First-principles data

crystal; space group; method; volume [Å³ per atom]
Sb3SiSe6; R3; DFT-r2SCAN; 32.5
Bi2SnPt3; Cmcm; DFT-r2SCAN; 22.1
Al3La4O10; I4/mmm; r2SCAN+rVV10; 11.6
LiTi4N5; I4/m; DFT-PBEsol; 9.1